Computed values

| formula | symmetry | system | theory | remark | result | experimental value |
|---|---|---|---|---|---|---|
| monoclinic AlB2N2P | Cm | [001] axis strained by -1.5%, remaining dimensions unchanged | PBE+D3(BJ) | - | calculated bandgap 0.63 eV | - |
| trigonal Cd2ZnTe3 | P3m1 | -1.2% (0001) biaxial strain | PET-OMat-S (machine-learned potential) | - | energy difference ΔE with respect to the unstrained lattice 2.232 meV atom⁻¹; average in-plane stress (tensile positive) -0.869 GPa | - |
| MgO | - | +3% (111) biaxial strain | DFT-LDA | - | static k value 11.4 | unstrained MgO (periclase, Fm-3m): static permittivity 9.8 |
| zinc-blende GeC | - | -2% (001) biaxial strain | revPBE+D3(BJ) | - | mean atomic volume 11.5 Å³ per atom | - |
| cubic perovskite CsGeBr3 | - | - | TASK | - | electron effective mass m* 0.14 m₀ | - |
| PbGeS2Se2 | - | two-dimensional crystal, +1.6% in-plane biaxial strain | PET-MAD-S 1.6 (machine-learned potential) | - | energy difference ΔE with respect to the unstrained lattice 5.311 meV atom⁻¹; avg. in-plane σ_2D (tension > 0) 1.295 N/m | - |
| monoclinic ordered SnS0.75Se1.25 | Cm | ordered Cm structure with 33% unlike-atom pairs | PBE+D3(BJ) | - | ρ 5.467 g/cc; nearest-neighbor distance averaged over all atoms 2.667 Å; unit cell dimension a 24.65 Å; lattice constant b 3.777 Å; c-axis length 6.536 Å; interaxial angle β in the conventional cell 105.3 ° | - |
| wurtzite GaAs | - | - | DFT (PBE) | - | lowest zone-centre optic mode frequency (negative when imaginary) 55.72 cm-1 | - |
| trigonal Al3AsSb2 | P3m1 | - | PBE+D3 | - | electron effective mass m* 0.10 m₀ | - |
| PtPdSi2 | Pmn21 | -2% biaxial strain in the (001) plane | DFT-LDA | - | longest Pd–neighbour distance in the first coordination sphere 2.889 Å; relative change in the (001) interplanar spacing 2.113 % | - |
| trigonal RbNaSeO4 | P-3m1 | - | DFT (PBEsol) | - | E_f -1.37 eV/atom | - |
| TiPtSe4 | P2/m | at 8 GPa | PBE+D3(BJ) | doubtful | N(E) within ~0.2 eV of E_F 0.273 states/eV per atom | - |